Simulation summary

monoclinic C$_{7}$H$_{8}$O$_{2}$ [P2$_{1}$/c] | r²SCAN+rVV10 | ⟨V$_{Bader}$⟩(C): 8.8 Å³ | ⟨V$_{Bader}$⟩(H): 6.0 Å³ | ⟨V$_{Bader}$⟩(O): 15.6 Å³
tetragonal V$_{2}$NiCu [P4/mmm] | r²SCAN | ⟨V$_{Bader}$⟩(V): 10.6 Å³ | ⟨V$_{Bader}$⟩(Ni): 13.3 Å³ | ⟨V$_{Bader}$⟩(Cu): 13.9 Å³
Hf4AuC2Sb [P-6m2] | r²SCAN | ⟨V$_{Bader}$⟩(Hf): 13.2 Å³ | ⟨V$_{Bader}$⟩(Au): 26.2 Å³ | ⟨V$_{Bader}$⟩(C): 14.3 Å³ | ⟨V$_{Bader}$⟩(Sb): 26.9 Å³
monoclinic Na$_{2}$Re$_{3}$S$_{6}$ [C2/c] | r²SCAN | ⟨V$_{Bader}$⟩(Na): 10.3 Å³ | ⟨V$_{Bader}$⟩(Re): 13.3 Å³ | ⟨V$_{Bader}$⟩(S): 26.9 Å³
rhombohedral Hf$_{2}$BiAs [R3m] | r²SCAN | ⟨V$_{Bader}$⟩(Hf): 15.8 Å³ | ⟨V$_{Bader}$⟩(Bi): 32.6 Å³ | ⟨V$_{Bader}$⟩(As): 25.5 Å³
monoclinic Sr$_{2}$Sc$_{3}$Bi$_{4}$ [P2$_{1}$/c] | r²SCAN+rVV10 | ⟨V$_{Bader}$⟩(Sr): 20.4 Å³ | ⟨V$_{Bader}$⟩(Sc): 14.0 Å³ | ⟨V$_{Bader}$⟩(Bi): 44.4 Å³
orthorhombic Y$_{4}$MgSn$_{4}$ [Pnma] | r²SCAN | ⟨V$_{Bader}$⟩(Y): 18.1 Å³ | ⟨V$_{Bader}$⟩(Mg): 7.9 Å³ | ⟨V$_{Bader}$⟩(Sn): 40.3 Å³
triclinic BaCu$_{2}$P$_{2}$Se$_{6}$ [P$\bar{1}$] | r²SCAN+rVV10 | ⟨V$_{Bader}$⟩(Ba): 29.4 Å³ | ⟨V$_{Bader}$⟩(Cu): 14.8 Å³ | ⟨V$_{Bader}$⟩(P): 15.0 Å³ | ⟨V$_{Bader}$⟩(Se): 31.9 Å³
orthorhombic ordered Cu$_{7}$Ge$_{0.5}$Si$_{0.5}$ [Amm2] | r²SCAN | ⟨V$_{Bader}$⟩(Cu): 11.5 Å³ | ⟨V$_{Bader}$⟩(Ge): 14.0 Å³ | ⟨V$_{Bader}$⟩(Si): 13.2 Å³
orthorhombic LaMg$_{7}$Zn$_{5}$ [Imm2] | r²SCAN | ⟨V$_{Bader}$⟩(La): 26.9 Å³ | ⟨V$_{Bader}$⟩(Mg): 9.0 Å³ | ⟨V$_{Bader}$⟩(Zn): 30.9 Å³
tetragonal Rb$_{2}$K$_{5}$Au$_{3}$O$_{2}$ [I4/mmm] | r²SCAN | ⟨V$_{Bader}$⟩(Rb): 31.1 Å³ | ⟨V$_{Bader}$⟩(K): 21.9 Å³ | ⟨V$_{Bader}$⟩(Au): 53.1 Å³ | ⟨V$_{Bader}$⟩(O): 20.9 Å³
tetragonal Y$_{2}$RhAuC [P4/mmm] | r²SCAN | ⟨V$_{Bader}$⟩(Y): 15.0 Å³ | ⟨V$_{Bader}$⟩(Rh): 21.9 Å³ | ⟨V$_{Bader}$⟩(Au): 31.3 Å³ | ⟨V$_{Bader}$⟩(C): 12.6 Å³
tetragonal BaAgIn$_{2}$Ga [I4mm] | r²SCAN | ⟨V$_{Bader}$⟩(Ba): 27.8 Å³ | ⟨V$_{Bader}$⟩(Ag): 25.7 Å³ | ⟨V$_{Bader}$⟩(In): 26.4 Å³ | ⟨V$_{Bader}$⟩(Ga): 24.3 Å³
YRh2B [P6222] | r²SCAN | ⟨V$_{Bader}$⟩(Y): 14.2 Å³ | ⟨V$_{Bader}$⟩(Rh): 19.4 Å³ | ⟨V$_{Bader}$⟩(B): 8.6 Å³
monoclinic TlK₂RbI₄ [P2/m] | r²SCAN+rVV10 | ⟨V$_{Bader}$⟩(Rb): 29.7 Å³ | ⟨V$_{Bader}$⟩(K): 23.0 Å³ | ⟨V$_{Bader}$⟩(Tl): 35.1 Å³ | ⟨V$_{Bader}$⟩(I): 60.3 Å³
orthorhombic SrRh$_{3}$BAs [Cmcm] | r²SCAN | ⟨V$_{Bader}$⟩(Sr): 17.5 Å³ | ⟨V$_{Bader}$⟩(Rh): 19.6 Å³ | ⟨V$_{Bader}$⟩(B): 7.4 Å³ | ⟨V$_{Bader}$⟩(As): 18.7 Å³
cubic TiNiZnAl [F$\bar{4}$3m] | r²SCAN | ⟨V$_{Bader}$⟩(Ti): 10.2 Å³ | ⟨V$_{Bader}$⟩(Ni): 18.1 Å³ | ⟨V$_{Bader}$⟩(Zn): 16.7 Å³ | ⟨V$_{Bader}$⟩(Al): 8.8 Å³
cubic BiNaFr₂I₆ [Fm3̄m] | r²SCAN+rVV10 | ⟨V$_{Bader}$⟩(Fr): 49.2 Å³ | ⟨V$_{Bader}$⟩(Na): 9.4 Å³ | ⟨V$_{Bader}$⟩(Bi): 23.4 Å³ | ⟨V$_{Bader}$⟩(I): 54.0 Å³
monoclinic CrScK₂Se₄ [P2/m] | r²SCAN+rVV10 | ⟨V$_{Bader}$⟩(K): 20.6 Å³ | ⟨V$_{Bader}$⟩(Sc): 10.7 Å³ | ⟨V$_{Bader}$⟩(Cr): 11.3 Å³ | ⟨V$_{Bader}$⟩(Se): 33.1 Å³
rhombohedral ordered In$_{1.5}$Ga$_{0.5}$O$_{3}$ [R$\bar{3}$] | r²SCAN | ⟨V$_{Bader}$⟩(In): 12.2 Å³ | ⟨V$_{Bader}$⟩(Ga): 7.0 Å³ | ⟨V$_{Bader}$⟩(O): 13.1 Å³
monoclinic NiTi$_{4}$S$_{8}$ [C2/m] | r²SCAN | ⟨V$_{Bader}$⟩(Ni): 10.3 Å³ | ⟨V$_{Bader}$⟩(Ti): 8.8 Å³ | ⟨V$_{Bader}$⟩(S): 23.0 Å³
tetragonal Y$_{3}$MgAg$_{4}$ [P4/mmm] | r²SCAN | ⟨V$_{Bader}$⟩(Y): 16.8 Å³ | ⟨V$_{Bader}$⟩(Mg): 7.8 Å³ | ⟨V$_{Bader}$⟩(Ag): 30.6 Å³
BaNiPtIn2 [P4/nmm] | r²SCAN | ⟨V$_{Bader}$⟩(Ba): 26.0 Å³ | ⟨V$_{Bader}$⟩(Ni): 18.6 Å³ | ⟨V$_{Bader}$⟩(Pt): 29.5 Å³ | ⟨V$_{Bader}$⟩(In): 21.6 Å³
monoclinic Ba$_{2}$Fe$_{2}$Ge$_{2}$N [C2/m] | r²SCAN | ⟨V$_{Bader}$⟩(Ba): 27.1 Å³ | ⟨V$_{Bader}$⟩(Fe): 14.8 Å³ | ⟨V$_{Bader}$⟩(Ge): 29.0 Å³ | ⟨V$_{Bader}$⟩(N): 14.9 Å³
cubic MgHfAgAu [F$\bar{4}$3m] | r²SCAN | ⟨V$_{Bader}$⟩(Mg): 5.8 Å³ | ⟨V$_{Bader}$⟩(Hf): 14.7 Å³ | ⟨V$_{Bader}$⟩(Ag): 23.7 Å³ | ⟨V$_{Bader}$⟩(Au): 29.3 Å³
KNbS2 [P63/mmc] | r²SCAN | ⟨V$_{Bader}$⟩(K): 19.0 Å³ | ⟨V$_{Bader}$⟩(Nb): 14.0 Å³ | ⟨V$_{Bader}$⟩(S): 23.9 Å³
C24H30N8O6S2 [P-1] | r²SCAN+rVV10 | ⟨V$_{Bader}$⟩(C): 10.8 Å³ | ⟨V$_{Bader}$⟩(H): 4.9 Å³ | ⟨V$_{Bader}$⟩(O): 17.5 Å³ | ⟨V$_{Bader}$⟩(N): 16.4 Å³ | ⟨V$_{Bader}$⟩(S): 5.1 Å³
monoclinic TaV$_{2}$Mo$_{8}$ [C2/m] | r²SCAN | ⟨V$_{Bader}$⟩(Ta): 15.4 Å³ | ⟨V$_{Bader}$⟩(V): 11.1 Å³ | ⟨V$_{Bader}$⟩(Mo): 16.4 Å³
Cs2PaCl6 [P-3m1] | r²SCAN+rVV10 | ⟨V$_{Bader}$⟩(Cs): 37.2 Å³ | ⟨V$_{Bader}$⟩(Pa): 19.4 Å³ | ⟨V$_{Bader}$⟩(Cl): 32.5 Å³
C7H5ClN2O [P21/c] | r²SCAN+rVV10 | ⟨V$_{Bader}$⟩(C): 9.0 Å³ | ⟨V$_{Bader}$⟩(H): 4.9 Å³ | ⟨V$_{Bader}$⟩(O): 14.5 Å³ | ⟨V$_{Bader}$⟩(N): 16.6 Å³ | ⟨V$_{Bader}$⟩(Cl): 28.4 Å³
rhombohedral Th$_{3}$Pt$_{4}$ [R$\bar{3}$] | r²SCAN | ⟨V$_{Bader}$⟩(Th): 20.7 Å³ | ⟨V$_{Bader}$⟩(Pt): 24.3 Å³
monoclinic CsRbTiSe$_{2}$S [C2/m] | r²SCAN+rVV10 | ⟨V$_{Bader}$⟩(Cs): 39.9 Å³ | ⟨V$_{Bader}$⟩(Rb): 29.3 Å³ | ⟨V$_{Bader}$⟩(Ti): 10.9 Å³ | ⟨V$_{Bader}$⟩(Se): 43.0 Å³ | ⟨V$_{Bader}$⟩(S): 40.0 Å³